1. Cu4GeSe6Si [Cm]: HSE06 enthalpy of mixing ΔH_mix from the Cmc21 end members Cu2SiSe3 and Cu2GeSe3 0.076 meV atom⁻¹